With hybrid DFT (HSE06), we obtain for tetragonal Rb2ZnGeSe4 (space group P4/nbm, No. 125) a theoretical density of 4.452 g/cm3, a ⟨dNN⟩ of 2.638 Å, an a-axis lattice constant of 8.362 Å and a cell length c of 6.667 Å.

With DFT (r2SCAN), we obtain for cubic Rh2AgGe (space group Pm-3m, No. 221) a theoretical density of 10.97 g/cm3, a ⟨dNN⟩ of 2.576 Å and an a-axis lattice constant of 6.162 Å.

With r2SCAN+rVV10, we obtain for Nb2Sn3S3Se7 (space group P3m1) a theoretical density of 5.555 g/cm3, a ⟨dNN⟩ of 2.625 Å, an a-axis lattice constant of 3.664 Å, a cell length c of 30.61 Å and a mean distance d_avg of the 6 nearest atoms from the Nb site of 2.587 Å.

With hybrid DFT (HSE06), we obtain for tetragonal Y2TaNbSi2 (space group P-4m2, No. 115) a lowest optical phonon frequency at Γ (imaginary shown as negative) of 126.9 1/cm.

With hybrid DFT (HSE06), we obtain for ScPt5P (space group P4/mmm) an atomic volume of 15 Å³/atom.

Calculations on hexagonal Fe6BGe2 (space group P-62m, No. 189) with hybrid DFT (HSE06) yield a total magnetic moment per atom of 1.8 μB/atom.

With DFT (LDA), we obtain for rhombohedral silver aluminum disulfide (space group R3m, No. 160) a conduction-band effective mass of 0.33 m₀.

Calculations on KCNS (space group Pbcm) (+3% uniaxial strain along [100], other dimensions held) with HSE06@PBE yield a calculated E_gap of 5.2 eV.

With DFT (r2SCAN), we obtain for tetragonal Ca2TiS2Se2 (space group I4/mmm, No. 139) (on the lattice of Ca2HfS2Se2) a near-Fermi-level density of states (DOS, window half-width ≈ 0.2 eV) of 0.153 states/eV per atom.

With DFT-PBEsol, we obtain for a sheet of HfO2 an ionization potential (IP) of 8.0 eV.

Calculations on tetragonal GdNiPb2 (space group P4/nmm, No. 129) with DFT (r2SCAN) (remark: doubtful: it includes the strain energy of another functional's geometry) yield an E_form of -0.3 eV/atom.

With HSE06@PBE, we obtain for BaSrZr2O6 (space group Amm2) a calculated E_gap of 5.1 eV.